Calculated properties

reactant complex of the gas-phase abstraction Ru(C6H6)(chd) + O → Ru(cyclo[CH2CHCHCHCHCH])(C6H6) + OH, triplet; chd: 1,3-cyclohexadiene; ωB97X-V; r_Ru–O (extra reactant–reactant bond) 1.72 Å; bond order (Mayer) of the additional Ru···O bonding interaction between the reactants 1.66; Hirshfeld fragment charge (first reactant) 0.43 e; integrated spin density on the atoms of reactant 1 1.51
reaction of Ru(OH)2F3 with H2O to form Ru(OH)3F2 and HF in the gas phase; ωB97X-D3(BJ); Ru–O internuclear separation for the new bond in the first-listed product 1.80 Å; Mayer bond order (MBO) of the newly formed Ru–O bond in the first product 1.07; Hirshfeld charge q(Ru) in the first product 0.87 e; d(H–F) of the new bond in the second product 0.93 Å; H–F Mayer bond order in the second product (new bond) 0.97